First-principles data

| formula | case | theory | remark | shortest Al–Al bond length [angstrom] | Al-Al bond length (max) [angstrom] | distance from surface Al to the bonded Si atom of the adsorbate [angstrom] |
|---|---|---|---|---|---|---|
| Al(111) (clean surface) | surface Al atom (bonded to 7 Al, and to Si of the adsorbate; 0.3 Å above the adsorbate-free surface's top heavy atom) beside the adsorbed product of the step SiHMe3 → SiMe3* + H*, at a coverage of 0.91/nm² | r2SCAN+rVV10 | the product may have lower forms | 2.79 | 3.00 | 2.53 |